Crystal	Symmetry	System	Method	Remark	Result
TiSi2	Cmcm	interstitial N next to a vacancy of Si, vacancy on the 4c Si site whose nearest neighbor is Si at 2.51 Å, in a hole beside the vacant site	r2SCAN meta-GGA	not checked against measurements	formation energy relative to the most stable N site in the extreme Ti-rich limit, where a native defect has zero formation energy 0.23 eV; formation energy relative to the most stable N site in the extreme Si-rich limit, where a native defect has zero formation energy 1.76 eV; relative formation energy of N (most stable site = 0) at chemical potentials midway between the two limits 0.23 eV
Al₆Re intermetallic	Cmcm, orthorhombic	Va(Re)–Nᵢ pair	DFT (PBEsol)	not checked against measurements	formation energy relative to the most stable N site in the extreme Al-rich limit, where a native defect has zero formation energy 0.00 eV; formation energy relative to the most stable N site in the extreme Re-rich limit, where a native defect has zero formation energy 2.48 eV; relative formation energy of N (most stable site = 0) at chemical potentials midway between the two limits 1.18 eV
Al₃Zr intermetallic	Pm3̄m, cubic	Va(Al)–Nᵢ pair	DFT (PBEsol)	not checked against measurements	formation energy relative to the most stable N site in the extreme Al-rich limit, where a native defect has zero formation energy 0.76 eV; formation energy relative to the most stable N site in the extreme Zr-rich limit, where a native defect has zero formation energy 0.01 eV; relative formation energy of N (most stable site = 0) at chemical potentials midway between the two limits 0.24 eV
Pd2Al3	P-3m1	off-center N on Pd's site	r2SCAN meta-GGA	not checked against measurements; a lower pair with a displaced host atom isn't counted	formation energy relative to the most stable N site in the extreme Pd-rich limit, where a native defect has zero formation energy 0.36 eV
Al₃Li intermetallic	Pm3̄m, cubic	Va(Li)–Nᵢ pair	r2SCAN meta-GGA	not checked against measurements; may not be converged with the cell's size	formation energy relative to the most stable N site in the extreme Al-rich limit, where a native defect has zero formation energy 0.55 eV; formation energy relative to the most stable N site in the extreme Li-rich limit, where a native defect has zero formation energy 0.92 eV; relative formation energy of N (most stable site = 0) at chemical potentials midway between the two limits 0.74 eV